Calculated properties

B3P3N8 (Pm)
functional: HSE06
calculated band gap: 3.74 eV

ordered Mg0.5Zn0.5Se (I-42d)
functional: r2SCANh
calculated band gap: 3.17 eV